{"compound": "La6FeGe2S14", "space_group": "P3", "system": "at 300 K", "method": "r2SCAN meta-GGA", "frequency at 50% cumulative lattice thermal conductivity for 100 nm grains [cm-1]": 40, "frequency at 90% cumulative lattice thermal conductivity for 100 nm grains [cm-1]": 85}
{"compound": "rhombohedral Li2BaMg2Ge2", "space_group": "R-3m", "system": "electrons", "method": "r2SCAN+SOC", "remark": "The undoped crystal's own electrons and holes change the coefficient by 10 μV/K or more up to 10²⁰ per cm³ at 300 K, up to 10²⁰ at 600 K and up to 10²⁰ at 900 K, and the second set's often at heavier doping and lower temperature too. Those values hang on the overlap, and on giving electrons and holes the same relaxation time. r2SCAN can close a real gap. HSE06 gives these bands no gap", "600 K Seebeck coefficient when doped to 1e+18 carriers per cubic centimeter [μV K⁻¹]": -37, "600 K Seebeck coefficient when doped to 1e+19 carriers per cubic centimeter [μV K⁻¹]": -41, "600 K Seebeck coefficient when doped to 1e+20 carriers per cubic centimeter [μV K⁻¹]": -71, "600 K Seebeck coefficient when doped to 1e+21 carriers per cubic centimeter [μV K⁻¹]": -57}
{"compound": "hexagonal La2Zn6Ge3", "space_group": "P-62m", "method": "r2SCAN meta-GGA", "average linear coefficient of thermal expansion (CTE) at 100 K [10⁻⁶/K]": 12.9, "average linear coefficient of thermal expansion (CTE) at 200 K [10⁻⁶/K]": 15.9, "average linear coefficient of thermal expansion (CTE) at room temperature [10⁻⁶/K]": 16.6, "average linear coefficient of thermal expansion (CTE) at 400 K [10⁻⁶/K]": 16.9, "average linear coefficient of thermal expansion (CTE) at 500 K [10⁻⁶/K]": 17.0, "average linear coefficient of thermal expansion (CTE) at 700 K [10⁻⁶/K]": 17.1}
{"compound": "antifluorite Mg2Ge", "space_group": "Fm-3m", "method": "r2SCAN meta-GGA", "temperature coefficient of the band gap at room temperature [meV/K]": -0.13, "energy gap shift due to zero-point motion [meV]": -32, "band gap renormalization at room temperature [meV]": -57, "ΔEg (0 K → 300 K) [meV]": -25, "average ion-clamped dielectric constant": 13.00, "experiment": "electronic permittivity 13.9"}